Simulation summary

According to PET-MAD-S 1.6 (machine-learned potential), Sc4Au3Ge [R-3m] has a formation energy per atom of -0.83 eV per atom. At the DFT (PBEsol) level, the point defect Zn(Au) in Au1 Cu1 Ga2 La1 [Cmme] (1/6 substitution) shows a D(E) averaged from about 0.4 eV below to about 0.4 eV above EF of 0.533 states/eV per atom.